Task: estimate the HISS result for Sc2Se3 (Fddd, no. 70).
Answer: calculated direct band gap 1.887 eV
Experiment gives it a band gap of 2.13 eV.